| Compound | Case | Method | Remark | log10(net TOF / s⁻¹) at 150 °C, without competing reactions | log10(net TOF / s⁻¹) at 250 °C, without competing reactions | log10(net TOF / s⁻¹) at 350 °C, without competing reactions |
|---|---|---|---|---|---|---|
| methylated amorphous SiO2 with 2.8 × 10¹⁴ Si-CH3/cm² and 1.4 × 10¹⁴ OH/cm² (SiOCH model) | reaction [C4H12NSi]* + Ru(acac)2(CO)2 → [C4H12NSi]Ru(acac)2(CO)* + CO (Ru(acac)2(CO)2 = bis(acetylacetonato)dicarbonylruthenium) at a full inhibitor layer of bis(dimethylamino)dimethylsilane (bound by SiMe2(NMe2)2 + H* → SiC4H12N* + C2H7N; 0.7 per nm²), cell footprint 1.45 nm², gas pressure set to 10 Pa | transition-state theory on HSE06-D3(BJ)//r2SCAN+rVV10 | not checked against measurements; one patch of a glass that a learned potential made; the slab may have a lower form; with estimated vibrations | -21.0 | -17.6 | -15.3 |